First-principles data

crystal; space group; system; functional; remark; result
cubic rocksalt (B1) AlN with 25% erbium substitution on the cation sublattice; -; cell and ions relaxed to zero stress, single Al₃₆Er₁₂N₄₈ SQS cell; DFT-r2SCAN; "the same calculation in HSE06 missed its lab check; 4f levels left out"; theoretical E_gap (counting any defect levels) 2.53 eV
tetragonal TiTaN₂; I4₁/amd, tetragonal; Co diffusing interstitially, alloy with an ordered atomic arrangement; DFT-r2SCAN; -; "Bader charge on Co at the saddle point -0.03 e; local magnetic moment on Co in the transition state 0.0 Bohr magnetons; transition-state relaxation volume 16.9 Å^3; shortest Co–N separation in the transition-state geometry 1.81 Å; shortest Co–Ti separation in the transition-state geometry 1.91 Å; shortest Co–Ta separation in the transition-state geometry 2.25 Å"
cyclo[C(CCH)CHCHCHCH] adsorbed on Al/Ir-terminated IrAl(110); -; -; r2SCAN+rVV10//rev-vdW-DF2; the same calculation in rev-vdW-DF2 missed its lab check; formation energy relative to CH₄(g) and H₂(g) 8.55 eV
clean Si(001)-(2×1) apart from the reaction site; -; reaction Cl* + H* → HCl(g) (recombinative desorption) at facing atoms of two dimer rows (Ge-Cl and Ge-H), cell cross-section 2.36 nm² parallel to the surface; transition-state theory on HSE06-D3(BJ)//r2SCAN+rVV10; "r2SCAN+rVV10 missed its lab check on barriers; a state with two lone dangling bonds may have a lower, spin-polarized form; the products lie above the transition state"; "log10 k (k in s⁻¹) at 400 °C 3.0; log10 k (k in s⁻¹) at 600 °C 5.4; log10 k (k in s⁻¹) at 800 °C 6.9; log10 k (k in s⁻¹) at 1000 °C 8.0"
surface-bound SiHCl on silicon-terminated Mo₃Si(110); -; -; rev-vdW-DF2; some starts fell apart, so it may be short-lived; "shortest Si-Si bond length at the adsorbate/surface interface 2.41 Å; shortest adsorbate-to-substrate Si–Mo bond distance 2.44 Å; shortest adsorbate-to-substrate H–Mo bond distance 1.83 Å; d_Si–H of the adsorbed species 1.71 Å; d_Si–Cl of the adsorbed species 2.07 Å"
O vacancy with 2 of its neighboring O swapped for 2 N, near the a-HfO₂/a-In₂O₃ interface; -; distance from interface 1 into the amorphous HfO₂: 0.0 Å; DFT-r2SCAN; "one site in one model; one charge is only metastable; the defect moves or rebonds away from this site; includes a wider rearrangement of the stack; the same calculation in HSE06 missed its lab check"; "trap energy E_T − E_V for the +3/+2 transition, with respect to the a-In₂O₃ valence band 1.62 eV; trap energy E_T − E_V for the +2/+1 transition, with respect to the a-In₂O₃ valence band 2.14 eV; trap energy E_T − E_V for the +2/0 transition, with respect to the a-In₂O₃ valence band 1.70 eV; trap energy E_T − E_V for the +1/0 transition, with respect to the a-In₂O₃ valence band 1.26 eV"
amorphous In-Ga-Zn oxide (In:Ga:Zn = 5:1:6); -; "O atom (bonded to 4 In; 2.91 Å from the defect) at interstitial H (charge -1; as a hydroxyl; nearest metals Zn at 2.3 Å, In at 2.6 Å, In at 2.8 Å, Zn at 2.9 Å and In at 2.9 Å)"; HSE06 on r2SCAN geometries; "such values missed their lab check; a learned potential made the glass; it may ionize in a larger cell; metals trap two of the electrons, and in HSE06 such forms are almost never as stable as charge +1"; ¹⁷O quadrupole coupling C_Q (eQV_zz/h) -3.60 MHz
HfO₂:Si (Pca2₁, Si on 6.25% of cation sites); -; biaxially strained (+1%) (001) film, single Hf₃₀Si₂O₆₄ SQS, coherent polarization reversal by exchange of the polar and nonpolar spacer layers; HSE06 on r2SCAN+rVV10 geometries; "not checked against measurements; the polar phase is strongly distorted; the path passes a structure below both polar states; may be too low, as this method's own top may lie elsewhere"; ferroelectric switching barrier 4.6 meV per formula unit
surface-bound AlClI₂ on aluminum-terminated Al₃Ti(110); -; -; detailed balance with unit sticking on optB88-vdW//rev-vdW-DF2; "the same calculation in rev-vdW-DF2 missed its lab check on binding energies; some starts fell apart, so it may be short-lived"; "log10 k_des(200 °C) in s⁻¹ -6.1; log10 k_des(300 °C) in s⁻¹ -2.1; log10 k_des(400 °C) in s⁻¹ 0.8"
Cl-loss channel forming LaCl₂(PH₃)⁻ in DEA to gaseous LaCl₃(PH₃); -; -; r2SCAN-D4//ωB97X-D3(BJ); "not checked against measurements; a ground state's spin is unsure"; thermochemical onset at 0 K 4.23 eV
ZrO₂:Ti (Pca2₁, Ti on 6.25% of cation sites); -; cell and ions relaxed to zero stress, single Zr₃₀Ti₂O₆₄ SQS cell; r2SCAN+rVV10; -; "mean strain-clamped static permittivity, electronic plus ionic 27.7; κ along the long axis a (static, fixed strain) 22.9; constant-strain static dielectric constant, b-axis component 29.9; κ along the polar axis c (static, fixed strain) 30.3"
P21/c monoclinic ZrO₂ with 3.12% Gd and 3.12% Sc cation-site substitution and 1.56% compensating O-site vacancies; -; cell and ions relaxed to zero stress, single Zr₃₀GdScO₆₃ SQS cell; DFT-r2SCAN; -; "mean strain-clamped static permittivity, electronic plus ionic 19.9; minimum principal value of the static relative permittivity tensor at fixed strain 16.7; intermediate principal value of the clamped static dielectric tensor 20.9; greatest principal value of the static relative permittivity tensor at zero strain change 22.3"